Computed values

Formula & Symmetry & System & Method & Remark & Result \\
\hline
w-aluminum nitride & - & Ge–Li complex (Ge_Al–Li_Al), q = 0, S = 1/2, approximate Cs symmetry & DD-PBE0 on HSE06 geometries & - & net spin magnetization summed over all Al sites 0.00 electrons; net spin magnetization summed over all Ge sites 0.00 electrons; net spin magnetization summed over all Li sites 0.02 electrons; net spin magnetization summed over all N sites 0.97 electrons \\
alpha-alumina & R3̄c & Y–Zn complex (Y_Al–Zn_Al), q = +2, S = 3/2, approximately C1 symmetry & HSE06 & the ground state is unsure & net spin magnetization summed over all Al sites -0.06 electrons; net spin magnetization summed over all O sites 3.03 electrons; net spin magnetization summed over all Y sites 0.01 electrons; net spin magnetization summed over all Zn sites 0.02 electrons \\